Computed values

DFT (PBEsol) predicts that a neutral Au vacancy in RbAuSe (Cmcm) (under +1.5% of biaxial strain in the (001) plane, 24-atom cell) (remark: doubtful: the moment doesn't fit the electron count, so bands are partly filled on this k-mesh) has a net spin magnetisation per cell of 0.757 μ_B and a largest local magnetic moment (spin contribution) of 0.081 μ_B.